## low-density a-InGaZnO4 model with ρ = 5.24 g·cm⁻³, O atom (bonded to 1 In, 1 Ga and 1 Zn; 2.95 Å from the defect) at an O vacancy holding two H (charge 0; as two H on metals; the missing O was bonded to 2 Ga and 2 Zn; nearest metals Ga at 1.8 Å, Zn at 2.1 Å, Ga at 2.7 Å, Zn at 2.7 Å and Zn at 3.6 Å)
r2SCAN results
remark: such values missed their lab check; a learned potential made the glass; includes a lasting rearrangement of the glass
oxygen-17 quadrupolar coupling C_Q: 4.71 MHz
EFG tensor asymmetry: 0.21

## adsorbed H2 on amorphous SiO2 at an OH coverage of 4.1 groups per nm², coverage 0.69 per nm², intact
ωB97M-V//r2SCAN+rVV10 results
remark: the same calculation in r2SCAN+rVV10 missed its lab check; one small patch, and a learned potential made the glass; the surface is metastable, as it has a lower form
E_ads (negative for stable adsorption): -0.12 eV